When Sr2BiNbO6 (C2/m, No. 12) is calculated with DFT-PBEsol, the mean distance from the Sr site to its 5 nearest neighbours is 2.541 Å.